First-principles data

crystal; symmetry; system; method; remark; result
O interstitial near the interfaces of a ZrO2/SiO2/Si(001) gate stack; -; 6.5 Å into the Si from interface 1, the upper (001) face of Si against SiO2, bonded to 2 Si at charge 0; TASK; "one site in one model; shallow levels aren't counted"; stable charge state throughout the Si band gap 0.00 e
amorphous Ga-Zn mixed oxide with a molar Ga-to-Zn ratio of 1:5; -; "O atom (neighbours Ga at 1.85 Å (which has 4 O), Zn at 1.91 Å (3 O), Zn at 1.99 Å (4 O); 3.46 Å from the defect) at an O vacancy holding one H (charge 0; as H on metal; the missing O was bonded to 4 Zn; nearest metals Zn at 1.9 Å, Zn at 1.9 Å, Zn at 2.2 Å, Zn at 2.7 Å and Zn at 2.9 Å)"; HSE06 on r2SCAN geometries; "a learned potential made the glass; it may ionize in a larger cell; this form is never the stable one in HSE06"; "atomic s spin population ρs in the PAW sphere 0.010 electrons; p spin population ρp inside the atom's PAW sphere 0.074 electrons"
rutile magnesium fluoride; -; Ba dopant on a Mg site (BaMg); r2SCAN meta-GGA; -; Q_Bader(Ba), q = 0 1.69 e
β-Si3N4(0001) slab with 6.0 NH2 and 6.0 NH surface sites per nm²; -; reaction N-H* + AlMe2Cl → N-AlMe2* + HCl (first ligand exchange), in-plane supercell area of 1.50 nm²; r2SCAN+rVV10; -; "ZPE correction to E_ads (before reaction) 0.05 eV; zero-point contribution to the reaction energy, with reactants and products each at infinite separation -0.11 eV"
Si-doped AlAs (F-43m, 6.8×10²⁰ cm⁻³, 3.12% of As sites substituted); -; neutral dopants arranged periodically, fixed undoped r2SCAN cell, without spin-orbit interaction; r2SCAN meta-GGA; not checked against measurements; "doping-induced shift of the lowest level of the split conduction band edge 0.023 eV; unfolding weight of the lowest-energy CBM sublevel 67 %; shift with doping of the next-to-lowest level of the split conduction band minimum (CBM) 0.066 eV; spectral weight of the second-lowest level of the split conduction band edge 33 %"
silicon; -; Au–Ge complex (AuSi–GeSi), charge +1, spin 1, about Cs symmetry, nucleus: Si with 4 Si at 2.35 to 2.36 Å, 5.95 Å from the atom with the most spin, mean of 2 alike; PBEsol on HSE06 geometries; the ground state is unsure; Voronoi atomic spin population ρ 0.034 electrons
the reaction Al(CH3CH(CH2)CH3)3* → Al(CH3CH(CH2)CH3)2* + CH3CH(CH2)CH3* on Al-terminated RuAl(100) precovered with 1.9 (EtCp) per nm²; -; 1.61 nm² cell; harmonic transition-state theory on RPBE//rev-vdW-DF2; "counts from the reactant's rearranged layer; the top may be too high, as its layer is in a higher form than the reactant's; the search may have missed a lower arrangement of the layer; any barrier to entering the layer is left out; may be too fast, as any rise to the separated fragments isn't counted"; log₁₀ of the reaction probability per gas-surface collision at 300 °C, without blocking by the layer -28.1
hydroxyl-covered monoclinic HfO2(-111) with OH densities of 2.3 nm⁻² (terminal) and 2.3 nm⁻² (bridging); -; "Cl atom (bonded to Ga, and to Hf of the surface; one of 2 alike) of intact adsorbed GaCl3, adsorbate coverage of 0.76 per nm²"; HSE06 ΔSCF on r2SCAN+rVV10 geometries; its lab check passed, but had no case like this; Cl 2p3/2 binding energy (referenced to the vacuum level of the adsorbate-free surface, calibrated to one measured line) 204.33 eV
amorphous Al2O3 between TaN(001) electrodes; -; "Al atom (bonded to 4 O at 1.75 to 1.85 Å; 3.4 Å into the amorphous Al2O3 from the electrode's outer plane) in a stack"; LAK ΔSCF on r2SCAN geometries; "atoms' shifts narrowly missed their lab check; one small model of the interface; the stack has a lower, rebuilt form; the oxide's binding energies are probably too high"; Al 2p BE (vs. EF, calibrated to one measured line) 76.49 eV
Si0.5Ge0.5(100)-(2×1), with one Cl on each dimer atom; -; one impact of a neutral 50 eV Ar atom, incident at 55° from the normal, on a line that passes 1.64 Å from Cl 2.0 Å above the top and 1.44 Å from Cl 1.9 Å above the top, slab at 0 K, depths below the host's highest atom, negative above it; r2SCAN molecular dynamics; one trajectory, not a mean; "rise in potential energy 106.4 fs into the simulation 12.74 eV; rise in potential energy 149 fs into the simulation 18.78 eV; rise in potential energy 485 fs into the simulation 11.23 eV"
gaseous Al(nPr)Cl2; -; name: dichloro(propyl)aluminium; G0W0@ωB97X-D3(BJ)//ωB97X-D3(BJ); -; binding energy of occupied level 1 counted down from the HOMO, degenerate levels counted once 10.7 eV
charge-compensated Al-doped tetragonal Hf0.25Zr0.75O2 (P42/nmc) with Al on 6.25% of cation sites and vacancies on 1.56% of O sites; -; zero external stress, random alloy modelled by one Zr23Hf7Al2O63 SQS; r2SCAN+rVV10; -; mass density ρ 6.897 g/cm^3
SiO2-covered Si3N4; -; "Si atom (bonded to 3 N at 1.67 to 1.70 Å and 1 Se at 2.72 Å; bonded to the added Se; 5.8 Å into the amorphous Si3N4 from the other interface) at an N dangling bond (backed by two Si) with Se in place of the N (charge +2; 5.3 Å into the amorphous Si3N4 from the interface) in a stack"; PBEsol ΔSCF on HSE06 geometries; "atoms' shifts narrowly missed their lab check; one small model of the interface; the frozen core made Si's shifts 12% too large in test molecules"; "EB − ⟨EB⟩ for Si 2p (average taken inside the amorphous Si3N4 without the defect) 1.69 eV; Si 2p initial-state shift with respect to the average binding energy in the interior of the amorphous Si3N4 without the defect 2.09 eV; ΔBE(Si 2p), final-state component, w.r.t. avg. BE inside defect-free a-Si3N4 -0.40 eV"
bare Mo(110); -; "band of the rock of CH3 bonded to C (mixed with the C-C stretch of CH3 bonded to C; the 3rd highest in wavenumber of 3 such; 2 modes per cell) at the reacting site after the step AlMe2(OiPr) → AlMe(OiPr)* + Me*, 1.1 nm² cell"; r2SCAN+rVV10; "such values missed their lab check in r2SCAN+rVV10; the product may have lower forms"; "lower end of the band's harmonic frequency range 908 cm⁻¹; harmonic wave number of the uppermost mode in the band 938 cm⁻¹"
amorphous multicomponent oxide with In, Ga and Zn cations in a mole ratio of 5:1:6; -; "O atom (bonded to 2 In and 1 Zn; 3.59 Å from the defect) at an O vacancy (charge 0; the missing O was bonded to 1 In and 3 Zn; nearest metals In at 1.8 Å, Zn at 1.9 Å, Zn at 2.1 Å, Zn at 2.7 Å and Zn at 3.7 Å)"; r2SCAN meta-GGA; "such values missed their lab check; a learned potential made the glass"; "¹⁷O quadrupole coupling C_Q (eQV_zz/h) 3.42 MHz; η (EFG) 0.58"
hafnon (hafnium orthosilicate); -; La–P complex (LaHf–PSi), charge -1, spin 1/2, about C1 symmetry, nucleus: P with 4 O at 1.58 to 1.68 Å, part of the defect and with the most spin; DD-PBE0 on HSE06 geometries; this charge is never the stable one; Voronoi atomic spin population ρ 0.488 electrons
reduced-density amorphous InGaZnO4 (ρ = 5.53 g cm⁻³); -; "In atom (neighbours O at 2.05, 2.18, 2.20 and 2.31 Å; nearest metal Zn at 3.04 Å; 1.93 Å from the defect) with the most spin in its sphere at an O vacancy with one H 2.4 Å away (charge 0; as H on metal; the missing O was bonded to 2 In and 1 Zn; the metals nearest to the vacant site are In at 1.9 Å, In at 2.3 Å, Zn at 2.4 Å, In at 3.2 Å and Zn at 3.3 Å)"; HSE06 on r2SCAN geometries; "not checked against measurements; a learned potential made the glass; this method's Ga and In couplings were 30 to 70% too small in two measured radicals; the isotropic part lacks core polarization; this form is never the stable one in HSE06"; "isotropic ¹¹⁵In HFCC 4894 MHz; smallest-magnitude eigenvalue of the In-115 hyperfine matrix 4786 MHz; intermediate-magnitude principal value of the ¹¹⁵In hyperfine tensor 4789 MHz; largest-magnitude principal value of the ¹¹⁵In hyperfine tensor 5107 MHz"
indium(III) phosphide; -; C–Se complex (CP–SeP), charge 0, Cs symmetry, local vibrational mode: the 2nd highest of 3; r2SCAN meta-GGA; -; "harmonic vibrational frequency 531 cm⁻¹; harmonic frequency calculated in the 64-atom host supercell with one k-point 538 cm⁻¹; ω_harm (¹²C → ¹³C at the defect's C) 511 cm⁻¹"
transition state for the gas-phase silylation reaction HfI4 + Si2Cl6 → Hf(SiCl3)I3 + SiCl3I; -; reaction path with spin multiplicity 1; ωB97X-D3(BJ); -; "Mayer bond order of the extra hafnium–silicon bond connecting the two reactant fragments 0.12; Hirshfeld group charge Q of the atoms originating from the first reactant -0.02 e"
gaseous AuF2; -; name: gold difluoride; binary-encounter-Bethe (BEB) theory on G0W0 levels//ωB97X-D3(BJ); not checked against measurements; "total electron impact ionisation cross-section at 15 eV 0.363 Å²; total electron impact ionisation cross-section at 20 eV 1.91 Å²; total electron impact ionisation cross-section at 30 eV 4.41 Å²; total electron impact ionisation cross-section at 50 eV 6.81 Å²; total electron impact ionisation cross-section at 70 eV 7.68 Å²; total electron impact ionisation cross-section at 100 eV 8.01 Å²"
amorphous In-Ga mixed oxide with a molar In-to-Ga ratio of 2:1; -; "O atom (neighbours In at 2.16 Å (which has 5 O), In at 2.18 Å (5 O), In at 2.24 Å (5 O), In at 2.44 Å (6 O); 2.33 Å from the defect) at an O vacancy holding one H (charge +1; as H on metal; the missing O was bonded to 2 In and 1 Ga; nearest metals Ga at 1.9 Å, In at 2.3 Å, In at 2.6 Å, In at 3.2 Å and In at 3.4 Å)"; LAK on r2SCAN geometries; "such values missed their lab check; a learned potential made the glass"; "¹⁷O quadrupole coupling C_Q (eQV_zz/h) 2.42 MHz; η (EFG) 0.49"
gaseous Mo(C6H6)(CO); -; name: (benzene)(carbonyl)molybdenum; binary-encounter-Bethe (BEB) theory on G0W0 levels//ωB97X-D3(BJ); not checked against measurements; "total electron impact ionisation cross-section at 8 eV 1.03 Å²; total electron impact ionisation cross-section at 10 eV 2.62 Å²; total electron impact ionisation cross-section at 12 eV 4.34 Å²; total electron impact ionisation cross-section at 15 eV 7.26 Å²; total electron impact ionisation cross-section at 20 eV 12.5 Å²; total electron impact ionisation cross-section at 30 eV 19.6 Å²"
hydroxylated wz-ZnO(0001) (5.6 μ-OH nm⁻²); -; "surface O atom (bonded to 2 H and Zn; donating 2 H bonds to O; 0.6 Å above the adsorbate-free surface's top heavy atom) beside intact adsorbed hexafluoroacetylacetone (enol), adsorbate coverage of 0.92 per nm²"; HSE06 ΔSCF on r2SCAN+rVV10 geometries; "its lab check passed, but had no case like this; the slab has an unscreened polarization field; the slab's own field lowers the top's lines by roughly 0.2 eV against the substrate's; a bond of the surface opens"; "O 1s binding energy (referenced to the vacuum level of the adsorbate-free surface, calibrated to one measured line) 535.74 eV; O 1s relative binding energy (substrate line set to zero) 2.63 eV"
interstitial F in amorphous Ga2O3; -; at a site where it rests at charge -1 as a fluoride ion, with F bonded to Ga at 1.89 Å, Ga at 1.97 Å, Fermi level at the conduction band minimum, against ½F2; HSE06 hybrid DFT; "a learned potential made the glass; not checked against measurements; one site in one model"; ΔEf (charge -1) -4.00 eV
hexagonal lanthana; P-3m1, No. 164; C dopant on a La site (CLa), M_tot = 0 μ_B at q = -1, M_tot = 1 μ_B at q = -2, metastable state at q = -1; r2SCAN meta-GGA; "it has rearranged away from the named sites; one charge is never the lowest (negative U); the same atoms are lower as another defect; such energies were too low in their lab check"; vertical optical ionization energy, electron to the conduction band, initial charge state -2 1.91 eV
interstitial O near the Si(001)/HfO2 interface; -; 0.6 Å into the Si from interface 2, the lower (001) face of Si against HfO2, bonded to 2 Si at charge 0, bonded to 1 Hf + 1 Si at charge -2, Fermi level at the VBM of Si, against O2 molecules; HSE06 hybrid DFT; "one site in one model; not checked against measurements"; ΔEf, charge state 0 -3.83 eV
Al3Sc(111)/WC-type TaN(0001) CSL heterointerface (N-terminated TaN) with interstitial B; -; one solute per 0.87 nm² of interface, lattice-matched at 1:4 surface cells with a 0° twist, mismatch strain of -1.6% and -1.6% taken up by TaN; r2SCAN meta-GGA; "this method missed its lab check; an idealized interface, with no sites tried inside the TaN; the conductor would break within itself first; the fracture surfaces are metastable"; "ΔW_sep per solute atom (Rice-Wang), solute on the Al3Sc fracture surface, negative for embrittlement -1.07 eV; segregation-induced change in W_sep per unit area (solute staying on the Al3Sc fracture surface) -0.20 J m-2"
HZO; Pc, No. 7; F–La complex (FO–LaZr), polar orthorhombic phase, Hf and Zr in alternate (001) planes, charge +1, spin 1/2, on the O site with 2 Hf and 1 Zr at a mean 2.11 Å, about C1 symmetry, nucleus: La with 7 O at 2.29 to 2.94 Å and 1 F at 2.47 Å, part of the defect, 2.32 Å from the atom with the most spin; PBEsol on HSE06 geometries; a lower, rearranged state exists; Voronoi atomic spin population ρ 0.036 electrons
4H-SiC(0001):OH, with a 1:1 ratio of OH to top-layer Si atoms; -; ordered monolayer of the aminosilane C16H21NSi (O-H* + R-SiMe2(NMe2) → O-SiMe2R* + HNMe2, R = biphenyl-4-yl), grafting density 3.05 molecules/nm², 2 per simulation cell; BEEF-vdW on rev-vdW-DF2 geometries; "this kind of calculation missed its lab check; on the hexagonally stacked one of this polytype's two terraces; such changes were mostly too negative; the uncoated slab has two close forms, which differ in work function"; change in work function after coating, taken as the vacuum-level step with band bending neglected -0.27 eV
SiHI2 adsorbed on silicon-terminated CoSi2(111) with a precoverage of 3.4 ethylcyclopentadienyl per nm²; -; in-plane cell area 1.49 nm²; rev-vdW-DF2; "this method missed its lab check on clean surfaces; the layer has a lower arrangement that the search missed"; energy of formation from HI(g), SiH4(g) and H2(g) -1.68 eV
AlOF in the amorphous phase; -; ligand transfer F* + Zn(C2H5)2 → C2H5* + ZnF(C2H5), which hands C2H5 to a top Al atom (originally bonded to 4 F and 2 O), surface area of 1.39 nm² per cell; rev-vdW-DF2//r2SCAN+rVV10; "not checked against measurements; one site of one small amorphous model; the starting site has a lower form"; energy of the lowest-energy bound state located relative to the separated reactants -1.23 eV
Si-site B at the commensurate MoSi2(110)/TaN(0001) heterointerface, with tetragonal MoSi2 and N-terminated TaN of WC type; -; one solute per 0.71 nm² of interface, lattice-matched at 4:9 surface cells with a 0.1° twist, mismatch strain of 2.8% and 2.5% taken up by TaN; RPBE; "the same calculation in r2SCAN missed its lab check; an idealized interface, with no sites tried inside the TaN; the fracture surfaces are metastable"; ΔW_sep per solute atom (Rice-Wang), solute on the MoSi2 fracture surface, negative for embrittlement -0.22 eV